Formula & Symmetry & System & Functional & Result \\
\hline
NaAgPdH$_{4}$ & I$\bar{4}$m2 & - & RPBE & V/N 12.4 Å³ per atom \\
ZrSi$_{2}$N$_{4}$ & Pm & - & PET-OMAD-S (machine-learned potential) & formation energy per atom -1.15 eV/atom \\
(110)-oriented La$_{2}$Co$_{3}$ surface & Cmce & 8.5 Å film & GGA-PBEsol & magnetic moment per atom 0.35 μB per atom \\
CSi7 & R3 & Al substituting for Si (site 2 of 3), 1 in 28 & GGA-PBEsol & substitution energy E$_{sub}$ 0.66 eV \\